Simulation summary

We ran DFT-r2SCAN on La3PdSi3 (No. 44) (remark: metallic, and in good metals electrons carry most of the heat) and found that its Pugh's ductility index (B/G) is 2.31, its longitudinal acoustic velocity is 4.41 km/s, its transverse elastic wave velocity v_t is 2.31 km/s, its mean sound speed is 2.58 km/s, its Θ_D is 265 K and its theoretical minimum κ_L is 0.60 W/(m·K).
We ran r2SCAN+rVV10 on AuCl (I41/amd) and found that its Pugh's ductility index (B/G) is 5.83, its longitudinal acoustic velocity is 1.92 km/s, its transverse elastic wave velocity v_t is 0.72 km/s, its mean sound speed is 0.82 km/s, its Θ_D is 84 K and its theoretical minimum κ_L is 0.22 W/(m·K).
When CaNi2Al (No. 194) is calculated with DFT-r2SCAN (remark: metallic, and in good metals electrons carry most of the heat), the Pugh's ductility index (B/G) is 2.05, the longitudinal acoustic velocity is 5.19 km/s, the transverse elastic wave velocity v_t is 2.82 km/s, the mean sound speed is 3.15 km/s, the Θ_D is 357 K and the theoretical minimum κ_L is 0.88 W/(m·K).
We ran DFT-r2SCAN on Y3Ir2Si4 (C2/m) (remark: metallic, and in good metals electrons carry most of the heat) and found that its Pugh's ductility index (B/G) is 1.75, its longitudinal acoustic velocity is 5.38 km/s, its transverse elastic wave velocity v_t is 3.06 km/s, its mean sound speed is 3.40 km/s, its Θ_D is 382 K and its theoretical minimum κ_L is 0.91 W/(m·K).
We ran DFT-r2SCAN on Ca5Pd2Ga (No. 140) (remark: metallic, and in good metals electrons carry most of the heat) and found that its Pugh's ductility index (B/G) is 1.95, its longitudinal acoustic velocity is 4.20 km/s, its transverse elastic wave velocity v_t is 2.32 km/s, its mean sound speed is 2.58 km/s, its Θ_D is 256 K and its theoretical minimum κ_L is 0.54 W/(m·K).
We ran DFT-r2SCAN on AgSn(SO4)2 (R-3) and found that its Pugh's ductility index (B/G) is 2.30, its longitudinal acoustic velocity is 3.96 km/s, its transverse elastic wave velocity v_t is 2.07 km/s, its mean sound speed is 2.32 km/s, its Θ_D is 297 K and its theoretical minimum κ_L is 0.83 W/(m·K).
We ran DFT-r2SCAN on Sc6Sb3As2Se (C2/m) (remark: metallic, and in good metals electrons carry most of the heat) and found that its Pugh's ductility index (B/G) is 1.58, its longitudinal acoustic velocity is 5.29 km/s, its transverse elastic wave velocity v_t is 3.10 km/s, its mean sound speed is 3.44 km/s, its Θ_D is 361 K and its theoretical minimum κ_L is 0.79 W/(m·K).
When TiPtZn2 (F-43m) is calculated with DFT-r2SCAN (remark: metallic, and in good metals electrons carry most of the heat), the Pugh's ductility index (B/G) is 4.87, the longitudinal acoustic velocity is 4.40 km/s, the transverse elastic wave velocity v_t is 1.77 km/s, the mean sound speed is 2.00 km/s, the Θ_D is 244 K and the theoretical minimum κ_L is 0.74 W/(m·K).
We ran r2SCAN+rVV10 on LaAsSe (P21/m) (remark: metallic, and in good metals electrons carry most of the heat) and found that its Pugh's ductility index (B/G) is 1.65, its longitudinal acoustic velocity is 4.52 km/s, its transverse elastic wave velocity v_t is 2.62 km/s, its mean sound speed is 2.90 km/s, its Θ_D is 294 K and its theoretical minimum κ_L is 0.63 W/(m·K).
When C8H6AgN3O2 (No. 14) is calculated with r2SCAN+rVV10, the Pugh's ductility index (B/G) is 3.31, the longitudinal acoustic velocity is 3.23 km/s, the transverse elastic wave velocity v_t is 1.50 km/s, the mean sound speed is 1.69 km/s, the Θ_D is 233 K and the theoretical minimum κ_L is 0.74 W/(m·K).
When Mg2TiRh4Ge (No. 123) is calculated with DFT-r2SCAN (remark: metallic, and in good metals electrons carry most of the heat), the Pugh's ductility index (B/G) is 2.29, the longitudinal acoustic velocity is 5.79 km/s, the transverse elastic wave velocity v_t is 3.04 km/s, the mean sound speed is 3.40 km/s, the Θ_D is 418 K and the theoretical minimum κ_L is 1.1 W/(m·K).
When Zr2Zn3In3 (Pmmm) is calculated with DFT-r2SCAN (remark: metallic, and in good metals electrons carry most of the heat), the Pugh's ductility index (B/G) is 1.56, the longitudinal acoustic velocity is 4.82 km/s, the transverse elastic wave velocity v_t is 2.84 km/s, the mean sound speed is 3.14 km/s, the Θ_D is 350 K and the theoretical minimum κ_L is 0.82 W/(m·K).
When Y2Rh3Ge5 (No. 72) is calculated with DFT-r2SCAN (remark: metallic, and in good metals electrons carry most of the heat), the Pugh's ductility index (B/G) is 3.07, the longitudinal acoustic velocity is 4.95 km/s, the transverse elastic wave velocity v_t is 2.36 km/s, the mean sound speed is 2.65 km/s, the Θ_D is 303 K and the theoretical minimum κ_L is 0.79 W/(m·K).
When Ni5ZrO4(BO3)2 (Pmc21) is calculated with r2SCAN+U, the Pugh's ductility index (B/G) is 2.40, the longitudinal acoustic velocity is 7.05 km/s, the transverse elastic wave velocity v_t is 3.65 km/s, the mean sound speed is 4.08 km/s, the Θ_D is 566 K and the theoretical minimum κ_L is 1.7 W/(m·K).
We ran DFT-r2SCAN on Mg2Ir5AlB2 (No. 127) (remark: metallic, and in good metals electrons carry most of the heat) and found that its Pugh's ductility index (B/G) is 1.89, its longitudinal acoustic velocity is 5.41 km/s, its transverse elastic wave velocity v_t is 3.01 km/s, its mean sound speed is 3.36 km/s, its Θ_D is 427 K and its theoretical minimum κ_L is 1.2 W/(m·K).
We ran DFT-r2SCAN on Ba2PtSn3 (No. 25) (remark: metallic, and in good metals electrons carry most of the heat) and found that its Pugh's ductility index (B/G) is 2.07, its longitudinal acoustic velocity is 3.21 km/s, its transverse elastic wave velocity v_t is 1.74 km/s, its mean sound speed is 1.94 km/s, its Θ_D is 180 K and its theoretical minimum κ_L is 0.36 W/(m·K).